With DFT-PBEsol, we obtain for tetragonal RuNbN2 (space group P4/mmm, #123) (at 3 gigapascals) a density of electronic states g(E) within roughly 0.2 eV on either side of the Fermi level of 0.542 states/eV per atom and an avg. Fermi velocity v_F of 3.994 10⁵ m/s.